Computed values

| Formula | Symmetry | lab value | Method | Result |
|---|---|---|---|---|
| SnPO3F | P1 | - | r2SCAN meta-GGA | D_calc 3.54 g/cc; cohesive energy 4.89 eV/atom |
| YThTe4Cl | I4mm | - | r2SCAN+rVV10 | D_calc 6.99 g/cc; energy relative to competing phases 140 meV atom⁻¹; cohesive energy 4.57 eV/atom; DOS at the Fermi level 0.19 per eV per atom |
| lithium sulfate (Li2SO4) | I4/m | Li2SO4 (α, monoclinic, P21/c): density 2.221 g/cm³ (293 K) | r2SCAN+rVV10 | D_calc 1.85 g/cc; energy relative to competing phases 52 meV atom⁻¹; cohesive energy 4.55 eV/atom |
| GaCuSbI | R3m | - | DFT (PBE) | D_calc 5.34 g/cc; energy relative to competing phases 118 meV atom⁻¹; cohesive energy 2.65 eV/atom |
| InAlAs2 | R3m | - | optB86b-vdW | D_calc 4.70 g/cc; energy relative to competing phases 27 meV atom⁻¹ |
| Co2SrRbO4 | I-4 | - | r2SCAN+U | D_calc 4.96 g/cc; energy relative to competing phases 81 meV atom⁻¹ |
| CdK2Rb2P2 | R-3m | - | r2SCAN+rVV10 | D_calc 2.68 g/cc; energy relative to competing phases 7 meV atom⁻¹; cohesive energy 2.14 eV/atom |
| barium zincate (BaZnO2) | Cmcm | - | r2SCAN meta-GGA | D_calc 6.29 g/cc; cohesive energy 4.55 eV/atom |